{"formula": "Lu2ZnS4", "sg": "P63mc", "xc": "DFT-r2SCAN", "net magnetic moment μ [μB/atom]": 0.00}
{"formula": "Cr3Si-type Nb3Sb", "case": "wavelength: 633, thickness: 10", "xc": "DFT-PBEsol", "lowest of the three principal plasma energies [eV]": 2.46, "median-to-maximum ratio of the plasma frequencies along the three principal axes": 1, "reflectivity at 633 nm [%]": 57, "plasmonic FOM (−Re ε/Im ε) at 633 nm": 0.00, "L* value": 81, "CIELAB a*": -3}
{"formula": "Ba5 Bi6 O18", "sg": "P321, No. 150", "xc": "DFT-r2SCAN", "volume [Å³/atom]": 16.5}
{"formula": "CsNbMoTe4", "sg": "Pbcm", "case": "temperature: 300", "xc": "DFT-r2SCAN", "lattice thermal conductivity along the most conductive direction at 300 K (BTE, r2SCAN) [W/m·K]": 2.86, "directionally averaged lattice thermal conductivity κl at 300 K for a monoisotopic composition (Peierls–Boltzmann equation, r2SCAN) [W/m·K]": 2.05, "τ_4ph⁻¹/τ_tot⁻¹ for heat-carrying modes (r2SCAN-BTE, T = 300 K) [%]": 8.0, "κ-weighted median phonon MFP (r2SCAN, BTE, 300 K) [nm]": 24.4, "aa component of the lattice thermal conductivity tensor at 300 K (BTE with r2SCAN force constants) [W/m·K]": 2.86, "κL along b at 300 K (r2SCAN, phonon BTE) [W/m·K]": 0.52}
{"formula": "Be7 Mg1 O8", "sg": "P3m1, No. 156", "xc": "DFT-r2SCAN", "formation enthalpy [eV/atom]": -2.87}
{"formula": "SrCu2SnGeTe4", "sg": "Cm", "case": "(001) surface", "xc": "r²SCAN+rVV10", "surface formation energy [J/m^2]": 0.39}
{"formula": "Be1 Ge1 Mg1 O4", "sg": "Pnma, No. 62", "case": "temperature: 300", "xc": "DFT-r2SCAN", "r2SCAN BTE lattice thermal conductivity along c at 300 K [W/m·K]": 19.40}
{"formula": "F6 K5 Mn1 O5 Ta1 Zr1", "sg": "P4/nmm, No. 129", "case": "(210) facet", "xc": "r²SCAN+U+rVV10", "surface formation energy [J/m^2]": 0.88}